{"formula": "polar orthorhombic (Pca21) HfO2 with Ca on 6.25% of the cation sites and Nb on 12.5% of the cation sites", "case": "stress-free, one quasi-random Hf26Nb4Ca2O64 cell, lowest unconstrained path found for polarization reversal in 32 formula units", "xc": "HSE06 on r2SCAN+rVV10 geometries", "calculated band gap Eg (at the transition state) [eV]": 4.42}
{"formula": "bare Ru(0001) surface", "case": "ordered monolayer of the sulfonic acid C6H6O3S (R-SO3H → RSO3* + ½ H2, R = phenyl), 3.97 molecules per nm², 2 per cell", "xc": "BEEF-vdW on rev-vdW-DF2 geometries", "remark": "this kind of calculation missed its lab check; such changes were mostly too negative", "ΔΦ [eV]": -2.68}